Simulation summary

Task: estimate the DFT (r2SCAN) result for the (11-20) trigonal Sr2NiCu3Si2 surface [P3m1] (4.1 Å slab).
Answer: surface energy σ 1.13 J m⁻²

Task: estimate the PET-OMAD-S (machine-learned potential) result for the (001) orthorhombic Nb3Ru surface [Cmcm] (4.5 Å slab).
Answer: surface energy σ 2.31 J m⁻²

Q: What does DFT (PBEsol) give for the (001) monoclinic UPb2TeO8 surface [P21/c] (4.0 Å slab)?
A: The surface energy σ is 0.64 J m⁻².

Task: estimate the r2SCAN+rVV10 result for the (110) surface of Ir2CoGe4 [C2/m] (9.8 Å film) (remark: doubtful: it includes the strain energy of another functional's geometry).
Answer: surface energy σ 1.81 J m⁻²

Task: estimate the PET-OMAD-S (machine-learned potential) result for the (101) surface of Ti3Ru2Cu [P4/mmm] (8.7 Å film).
Answer: surface energy σ 2.55 J m⁻²

Task: estimate the hybrid DFT (HSE06) result for the (100) orthorhombic CdHg2SeTe2 surface [Cmc21] (6.7 Å slab) (remark: doubtful: it includes the strain energy of another functional's geometry).
Answer: surface energy σ 0.12 J m⁻²

Task: estimate the DFT (r2SCAN) result for the (11-20) hexagonal NaFeH3 surface [P63/mmc] (5.0 Å slab) (remark: doubtful: it includes the strain energy of another functional's geometry).
Answer: surface energy σ 0.42 J m⁻²

Task: estimate the DFT (r2SCAN) result for the (11-20) trigonal AlNbCN surface [P3m1] (9.7 Å slab).
Answer: surface energy σ 1.57 J m⁻²

Task: estimate the DFT (r2SCAN) result for the (10-10) trigonal In2AlN3 surface [P-3m1] (10.9 Å slab).
Answer: surface energy σ 2.21 J m⁻²

Q: What does PET-OMAD-S (machine-learned potential) give for the (10-10) trigonal Y3GeTe2 surface [P-3m1] (11.0 Å slab)?
A: The surface energy σ is 1.09 J m⁻².

Task: estimate the PET-OMat-S (machine-learned potential) result for the (100) tetragonal FePt2Ni surface [I-4m2] (3.7 Å slab).
Answer: surface energy σ 2.05 J m⁻²

Task: estimate the HSE12 result for the (11-20) trigonal CoAg surface [P3m1] (6.7 Å slab) (remark: doubtful: it includes the strain energy of another functional's geometry).
Answer: surface energy σ 1.10 J m⁻²